First-principles data

| Formula | Symmetry | Theory | Volume [A^3/atom] |
|---|---|---|---|
| AuAg5 | Pm | PET-OMAD-S (machine-learned potential) | 16.7 |
| Co12CuPd3 | P-6m2 | EAM (force field) | 12.0 |
| SnSiO4 | F-43m | DFT (r2SCAN) | 22.3 |
| Ga2S2Te | I4_1md | DFT (r2SCAN) | 26.0 |
| Sc4Li2AlGa3 | Amm2 | HSE12s | 19.6 |
| Ba3SrCa2Mg2 | Immm | DFT (PBEsol) | 43.4 |
| NbMoB | P21/m | PET-MAD-S 1.6 (machine-learned potential) | 12.8 |
| LiAg3Lu4Te8 | P-3m1 | DFT (r2SCAN) | 28.0 |